We ran r2SCAN meta-GGA on L12 CuNi3(100) surface and found that its surface energy is 2.3 J/m².

When the (0001) surface of Ca3Si4 (P63/m) is calculated with r2SCAN meta-GGA, the surface energy is 0.9 J/m².